Simulation summary

| compound | space group | functional | remark | energy relative to the Pbcn structure [meV/atom] |
|---|---|---|---|---|
| corundum-type In2O3 | R-3c | MACE-MPA-0 (machine-learned potential) | - | -23.56 |
| alpha-quartz GeO$_2$ | No. 154 | PBE | - | -44.41 |
| high-temperature clinoenstatite (MgO$_3$Si) | - | RPBE | doubtful: it includes the strain energy of another functional's geometry | 0.440 |
| AlO$_4$Ta | No. 12 | MACE-MPA-0+D3(BJ) (machine-learned potential) | - | 22.25 |
| TiO2(B) | C2/m | PBE | doubtful: it includes the strain energy of another functional's geometry | -31.91 |
| MgH2 | Pa-3 | WC | doubtful: it includes the strain energy of another functional's geometry | 20.00 |
| cubic O$_2$Zr | - | rigid-ion Morse (force field) | - | 71.55 |